Q: What does PET-OMat-S (machine-learned potential) give for TaRuRhCo [Pmmm]?
A: The VRH shear modulus G is 125.2 GPa, the isotropic Young's modulus in the Voigt–Reuss–Hill (VRH) scheme is 320.9 GPa, the Poisson's ratio (Hill) is 0.281, the aggregate compressional wave velocity V_P is 5.575 km s⁻¹, the polycrystalline shear wave velocity is 3.075 km s⁻¹ and the Debye temperature from elastic constants is 424.2 K.

Q: What does WC give for tetragonal ordered Mo0.5W0.5O3 [P4mm, No. 99] (+2.4% biaxial (110) strain at constant perpendicular cell length) (remark: doubtful: the cells may differ in a second way, such as a distortion that only some of them made, so their differences needn't come from the stated change)?
A: The total energy per atom referenced to zero strain is 18.80 meV/atom.